DFT results

Task: estimate the transition-state theory on rev-vdW-DF2//r2SCAN+rVV10 result for the reaction O-H* + RuCp2 → O-Ru(C5H5)* + CpH (RuCp2 = bis(cyclopentadienyl)ruthenium) at a full inhibitor layer of (dimethylamino)trimethylsilane (bound by SiMe3(NMe2) + H* → SiC3H9* + C2H7N; 2.8 per nm²), less one molecule per cell, on non-crystalline SiO2 with 4.1 surface OH groups per square nanometer (1.45 nm² periodic slab, gas held at 10 Pa) (remark: not checked against measurements; one patch of a glass that a learned potential made; the slab has a lower form; with estimated vibrations).
Answer: Arrhenius activation energy of the reaction from the adsorbed state (250 °C) 2.21 eV, log10 of the rate constant of the reaction from the adsorbed state in s⁻¹ (250 °C) -9.8, log10 of the reverse rate constant in s⁻¹ (250 °C) 3.2, Arrhenius activation energy of desorption of the gaseous product (250 °C) 1.37 eV, log10 of the rate constant of desorption of the gaseous product in s⁻¹ (250 °C) 4.8 and log10 of the reaction probability per collision (250 °C) -21.0